DFT results

Q: What does r2SCAN meta-GGA give for the Ag-Ga-Al compound Ag2Ga4Al3 in P-1, #2?
A: The absorption of a small sphere in water (400 to 700 nm) is 5.7 μm²/μm³ and the absorption of a small sphere in water (700 to 1350 nm) is 1.8 μm²/μm³.

Task: estimate the r2SCAN meta-GGA result for the Ta-Mo compound TaMo2 in Cmcm, #63.
Answer: nearest neighbours (Mo–Mo) 2.70 Å and nearest neighbours (Ta–Mo) 2.76 Å

Task: estimate the r2SCAN meta-GGA result for Ca3Rh2Au in P4/mmm.
Answer: states at the Fermi level per eV per atom of its element (Rh 4d) 0.45, states at the Fermi level per eV per atom of its element (Au 5d) 0.037 and states at the Fermi level per eV per atom of its element (Ca 3d) 0.19

Q: What does r2SCAN meta-GGA give for the Mössbauer hyperfine parameters of 99Ru in tantalum ruthenium zinc boride Ta2Ru5ZnB2 in P4/mbm, #127?
A: The mean isomer shift against Ru metal is -0.21 mm/s.